Calculated properties

With AM05, we obtain for MoCu2 [C2/c, #15] (remark: doubtful: it includes the strain energy of another functional's geometry) a ΔEf of 0.30 eV/atom.